Simulation summary

We ran ωB97X-D3(BJ) on the gas-phase insertion Pt(CH3)3Cp + SiH2 → Pt(SiH2CH3)(CH3)2Cp and found that its entropy change from separated reactants to the transition state on the singlet potential energy surface at 298 K and 1 bar is -188.9 J/(mol K) and its change in zero-point energy on going from the free reactants to the singlet transition state is 13.5 kJ mol⁻¹. When wurtzite AlN with B on 8.33% of the cation sites, with the dopants filling adjacent basal planes in turn (stress-free, Al44B4N48 cell, single domain) is calculated with r²SCAN (remark: not checked against measurements), the piezoelectric tensor element e33 is 1.46 C m⁻², the piezoelectric tensor element e31 is -0.50 C m⁻², the piezoelectric tensor element e15 is -0.22 C m⁻² and the e31,f is -0.91 C m⁻². We ran HSE06 on N_{O}-F_{i} in α-quartz SiO2 in P3221 (charge +1, spin 1/2, about C1 symmetry, nucleus: O with 2 Si at 1.58 to 1.63 Å, 2.73 Å from the atom with the most spin) and found that its Fermi contact hyperfine coupling a_iso of ¹⁷O is -0.79 MHz, its electron–nuclear dipolar coupling constant T for ¹⁷O (A∥ = A_iso + 2T) is -4.24 MHz, its e²qQ/h for ¹⁷O is -5.35 MHz, its asymmetry parameter of the electric-field-gradient (EFG) tensor is 0.33, its local spin population from Voronoi analysis is 0.021 electrons and its site-projected net spin of p character (PAW sphere) is 0.019 electrons. When SiH3SiH(a) → SiH3(a) + SiH(a) at the Si-terminated WSi2(112) surface, tetragonal polymorph is calculated with harmonic transition-state theory on r2SCAN+rVV10//rev-vdW-DF2 (remark: the same calculation in rev-vdW-DF2 missed its lab check on barriers), the log10(k_f/s⁻¹) at 200 °C is 5.1, the log10(k_f/s⁻¹) at 300 °C is 6.4, the log10(k_f/s⁻¹) at 400 °C is 7.3 and the log10 k_b (s⁻¹ per site, unit coverages) at 300 °C is 3.4.